DFT results

[r2SCAN] In3IrSc8 (P63mc): avg. Bader vol. (Sc) = 13.6 Å³, avg. Bader vol. (Ir) = 40.2 Å³, avg. Bader vol. (In) = 40.2 Å³